First-principles data

crystal & system & theory & remark & result \\
\hline
amorphous MoO3 with 4.1 OH per nm² (a model of molybdenum's native oxide) & reaction O-[C4H12NSi]* + Ru(EtCp)2 → O-Ru(EtCp)* + [C4H12NSi]EtCp (Ru(EtCp)2 = bis(ethylcyclopentadienyl)ruthenium) at a full inhibitor layer of bis(dimethylamino)dimethylsilane (bound by SiMe2(NMe2)2 + H* → SiC4H12N* + C2H7N; 2.0 per nm²), 1.46 nm² cell, gas at 10 Pa & transition-state theory on r2SCAN+rVV10 & not checked against measurements; a structure isn't fully relaxed; from a constrained structure, not a true saddle; one patch of a glass that a learned potential made; with estimated vibrations & base-10 logarithm of the per-site net rate in s⁻¹ at 150 °C, assuming no competing reactions -27.6; base-10 logarithm of the per-site net rate in s⁻¹ at 250 °C, assuming no competing reactions -22.5; base-10 logarithm of the per-site net rate in s⁻¹ at 350 °C, assuming no competing reactions -19.0 \\
a-HfO₂ slab with 6.7 surface OH per nm² & reaction O-H* + SiCl4 → O-SiCl3* + HCl, supercell area 1.19 nm², p_gas = 10 Pa & transition-state theory on optB88-vdW//r2SCAN+rVV10 & r2SCAN+rVV10 missed its lab check on sticking probabilities; a lower path may exist; an adduct forms first, over the path's highest saddle; one patch of a glass that a learned potential made; the saddle may be that of another motion & base-10 logarithm of the per-site net rate in s⁻¹ at 150 °C, assuming no competing reactions 1.4; base-10 logarithm of the per-site net rate in s⁻¹ at 250 °C, assuming no competing reactions 1.3; base-10 logarithm of the per-site net rate in s⁻¹ at 350 °C, assuming no competing reactions 1.2; base-10 logarithm of the per-site net rate in s⁻¹ at 450 °C, assuming no competing reactions 1.2 \\
a-Ta₂O₅ slab with 4.7 surface OH per nm² & reaction O-H* + Ru(EtCp)(dmpd) → O-Ru(dmpd)* + EtCpH (Ru(EtCp)(dmpd) = (2,4-dimethylpentadienyl)(ethylcyclopentadienyl)ruthenium), supercell area 1.27 nm², p_gas = 10 Pa & transition-state theory on ωB97M-V//r2SCAN+rVV10 & r2SCAN+rVV10 missed its lab check on sticking probabilities; one patch of a glass that a learned potential made; the product can fall back, so it assumes a further step that takes 1 s; the saddle may be that of another motion; the slab has a lower form & base-10 logarithm of the per-site net rate in s⁻¹ at 150 °C, assuming no competing reactions -12.6; base-10 logarithm of the per-site net rate in s⁻¹ at 250 °C, assuming no competing reactions -9.8; base-10 logarithm of the per-site net rate in s⁻¹ at 350 °C, assuming no competing reactions -7.6; base-10 logarithm of the per-site net rate in s⁻¹ at 450 °C, assuming no competing reactions -6.1 \\
Co (0001), bare & reaction Ru(EtCp)2 → C14H17Ru* + H* (by C-H scission; Ru(EtCp)2 = bis(ethylcyclopentadienyl)ruthenium) at a full inhibitor layer of trimethoxy(propyl)silane (bound by Si(nPr)(OMe)3 → SiC6H15O3* + ½ H2; 1.4 per nm²), supercell area 1.47 nm², p_gas = 10 Pa & transition-state theory on r2SCAN+rVV10 & not checked against measurements; an unconfirmed saddle; assumes that the H is carried off; the inhibitors move aside, over an unknown barrier; with estimated vibrations & base-10 logarithm of the per-site net rate in s⁻¹ at 150 °C, assuming no competing reactions -1.5; base-10 logarithm of the per-site net rate in s⁻¹ at 250 °C, assuming no competing reactions -1.5; base-10 logarithm of the per-site net rate in s⁻¹ at 350 °C, assuming no competing reactions -1.4 \\
bare (100) face of TiN & reaction [C4H9S]* + MoO2Br2 → Br* + [C4H9S]MoO2Br at a full inhibitor layer of butanethiol (bound by BuSH → C4H9S* + ½ H2; 5.6 per nm²), supercell area 1.78 nm², p_gas = 10 Pa & transition-state theory on optB88-vdW//r2SCAN+rVV10 & not checked against measurements; from a constrained structure, not a true saddle; other bonds change too; the reference layer relaxed to a lower form; the top may be a constrained point on the way into the layer; with estimated vibrations & base-10 logarithm of the per-site net rate in s⁻¹ at 250 °C, assuming no competing reactions -16.6; base-10 logarithm of the per-site net rate in s⁻¹ at 400 °C, assuming no competing reactions -13.3; base-10 logarithm of the per-site net rate in s⁻¹ at 550 °C, assuming no competing reactions -11.2 \\
Pt (111), bare & reaction Ru(tmm)(CO)3 → Ru(tmm)(CO)2* + CO* (Ru(tmm)(CO)3 = tricarbonyl(trimethylenemethane)ruthenium) at a full inhibitor layer of pyridine (bound by pyridine → C5H4N* + ½ H2; 4.2 per nm²), less one molecule per cell,, supercell area 1.67 nm², p_gas = 10 Pa & transition-state theory on rev-vdW-DF2//r2SCAN+rVV10 & not checked against measurements; from a constrained structure, not a true saddle; the inhibitors move aside, over an unknown barrier; the product can fall back, so it assumes a further step that takes 1 s; the top may be a constrained point on the way into the layer; with estimated vibrations & base-10 logarithm of the per-site net rate in s⁻¹ at 150 °C, assuming no competing reactions -5.8; base-10 logarithm of the per-site net rate in s⁻¹ at 250 °C, assuming no competing reactions -7.1; base-10 logarithm of the per-site net rate in s⁻¹ at 350 °C, assuming no competing reactions -8.1 \\
(0001)-oriented AlN (uppermost Al sites ¾ NH₂, ¼ NH₃) with N-bound MoO₂Br left by HBr elimination between MoO₂Br₂ and a surface N-H group & reaction MoO2Br* + H2 → MoHO2* + HBr, supercell area 1.00 nm², p_gas = 10 Pa & transition-state theory on rev-vdW-DF2//r2SCAN+rVV10 & not checked against measurements; an unconfirmed saddle; the adsorbed by-product has given its proton to another atom; the polar slab has an unscreened field; the precursor's own reaction is doubtful; with estimated vibrations & base-10 logarithm of the per-site net rate in s⁻¹ at 150 °C, assuming no competing reactions -13.8; base-10 logarithm of the per-site net rate in s⁻¹ at 250 °C, assuming no competing reactions -10.4; base-10 logarithm of the per-site net rate in s⁻¹ at 350 °C, assuming no competing reactions -8.1; base-10 logarithm of the per-site net rate in s⁻¹ at 450 °C, assuming no competing reactions -6.4 \\
bare Ta(110) & reaction RuO4 → Ru* + O* + O* + O* + O* (in which further bonds part too), 1.23 nm² cell, gas at 10 Pa & transition-state theory on optB88-vdW//r2SCAN+rVV10 & r2SCAN+rVV10 missed its lab check on sticking probabilities; a higher saddle may lie on the way; a lower, reacted state exists; a structure isn't fully relaxed; other bonds change too & base-10 logarithm of the per-site net rate in s⁻¹ at 150 °C, assuming no competing reactions 4.3; base-10 logarithm of the per-site net rate in s⁻¹ at 250 °C, assuming no competing reactions 4.3; base-10 logarithm of the per-site net rate in s⁻¹ at 350 °C, assuming no competing reactions 4.2; base-10 logarithm of the per-site net rate in s⁻¹ at 450 °C, assuming no competing reactions 4.2 \\